- Mo(CH2CHCHCH2)3* → Mo(CH2CHCHCH2)2(CH2CHCHCH)* + H* on Mo(110) precovered with 11.4 H/nm², 1.75 nm² cell: RPBE//rev-vdW-DF2 (remark: the barrier may be far too high, as the path may not begin at the reactant's lowest pose) energy of the transition state relative to the gas-phase reactant 1.27 eV